ThSeF2 [Pmmn], in the unit cell of ThSF2 by mTASK -> hole mass (harmonic mean over directions) 0.502 m_e
TiCoPtAl [P4222] by GGA-PBEsol -> energy of formation -0.69 eV/atom
Ge2H12B2N2 [P2_1/c] by evGW0@r2SCAN -> calculated band gap 6.79 eV
C18H16S2 [P2_1/c], at 1.5 gigapascals by HSE06+D3(BJ) (remark: doubtful) -> hole mass (harmonic mean over directions) 3.002 m_e
TiSrO3 [Amm2] by SevenNet-l3i5+D3(BJ) (machine-learned potential) -> energy relative to the P4mm structure -0.01 meV/atom
Sn5Pb4Si3 [P3m1], +3% biaxial strain in the (11-20) plane, other dimensions held by HSE06 -> calculated band gap 0.00 eV
PtIr2 [P-3m1] by GGA-PBEsol -> lattice constant a 2.731 Å, lattice constant c 6.684 Å, density 22.28 g/cm³, mean distance to the nearest neighbour 2.686 Å
C4H20B4Cl2N2O6 [P-1], +2.4% uniaxial strain along [010] by DD-RSH-CAM -> calculated smallest direct gap 8.340 eV
Mn4Se3S [P-43m] by GGA-PBEsol (remark: not the ground state) -> lowest optical phonon at the zone centre (negative if imaginary) 65.30 cm⁻¹
AlMg3Pt4 [I4/mmm] by r²SCAN -> density of states within about 0.2 eV of the Fermi level 0.200 states/eV per atom, shear modulus (Hill average) 78.16 GPa, Young's modulus (Hill average) 200.3 GPa, elastic constant C11 243.8 GPa, elastic constant C12 115.5 GPa, elastic constant C13 113.1 GPa
PdMn3 [Imm2] by MACE-MPA-0 (machine-learned potential) -> volume 13.6 Å³/atom
La5As3 [P63/mcm] by WC -> density of states within about 0.4 eV of the Fermi level 0.987 states/eV per atom
langasite-type Ca3Al3Si2NbO14 by r²SCAN (remark: doubtful) -> hole mass (harmonic mean over directions) 3.042 m_e
AlLiTl2H6 [Fm-3m] by LAK -> volume 13.1 Å³/atom
Cs2TeAt6 [I4/mmm] by HSE06 -> density 6.050 g/cm³, mean distance to the nearest neighbour 3.317 Å, lattice constant a 8.623 Å, lattice constant c 12.21 Å, mean distance from the Cs site to its 8 nearest neighbours 4.312 Å
TlTi3Zr3Hf [P3m1] by PET-OMAD-S (machine-learned potential) -> lowest optical phonon at the zone centre (negative if imaginary) 49.21 cm⁻¹
Sr3FeBi2O9 [P-3m1] by GGA-PBEsol -> volume 14.1 Å³/atom
V7NbB8 [C2], (001)-plane biaxial strain: +3%, cell clamped out of plane by HSE06 -> density of states within about 0.4 eV of the Fermi level 0.290 states/eV per atom
InFeHf2 [P4/mmm] by r²SCAN (remark: doubtful: it relaxed to a cell whose proportions differ from the given one's by over 8%; without LO-TO splitting) -> top optical phonon 176 cm-1
InPd2Ti2Sb [Ama2], at 2.5 gigapascals by HSE06 -> calculated band gap 0.75 eV
GaNbMnC [P-6m2] by GGA-PBEsol -> calculated band gap 0.00 eV
POF [P2_1], uniaxial [001] strain of +1.2% by r2SCAN+D3(BJ) -> calculated smallest direct gap 4.372 eV
Ga2Ta2Fe [P4/mbm] by GGA-PBEsol -> energy of formation -0.10 eV/atom
PbAl2SnO6 [P4/mmm] by mBEEF -> volume 10.3 Å³/atom